{"formula": "AlIr4B3", "sg": "Pmmm", "xc": "r2SCAN meta-GGA", "mean Bader effective charge QB of Ir [e]": -0.75, "mean Bader effective charge QB of Al [e]": 2.18, "mean Bader effective charge QB of B [e]": 0.27}
{"formula": "Rb6I2Cl3", "sg": "C2/m", "xc": "r²SCAN+rVV10", "mean Bader effective charge QB of Rb [e]": 0.80, "mean Bader effective charge QB of I [e]": -0.84, "mean Bader effective charge QB of Cl [e]": -0.88}
{"formula": "NbPbCsS4", "sg": "P2_1/m", "xc": "r²SCAN+rVV10 shifted to the HSE06 gap", "photon energy at which the direct absorption coefficient reaches 1 μm⁻¹ [eV]": 3.18, "calculated excess of the optical onset over the energy gap [eV]": 0.18, "photon energy at which the direct absorption coefficient reaches 10 μm⁻¹ [eV]": 3.30, "direct contribution to the absorption coefficient at 589 nm [per μm]": 0.00, "ideal PCE at 0.5 μm absorber thickness (direct transitions only) [%]": 2.7}
{"formula": "UBaON2", "sg": "P4/mmm", "xc": "r2SCAN meta-GGA", "hull distance [meV per atom]": 0.0, "E_coh per atom [eV per atom]": 6.11, "crystallographic density Dx [g/cm³]": 8.61, "spin-orbit-corrected formation energy per atom [eV per atom]": -2.158}